First-principles data

Calculations on an As interstitial defect (As_i) in bixbyite In2O3 in #206 (charge state +3, free-carrier scattering neglected, defect concentration 1 × 10²⁰ cm⁻³, T = 300 K, RTA) with PBEsol (partly with r2SCAN force constants) + T-matrix and Boltzmann transport (remark: the same calculation in r2SCAN missed its lab check on dopants that give free carriers; the defect's scattering is probably a little low; rough, as an atom is too loosely held to be harmonic) yield a frequency up to which the spectral thermal conductivity integrates to 50% of κ_lat of 1.9 THz and a mean free path below which phonons carry 50% of the heat of 20 nm.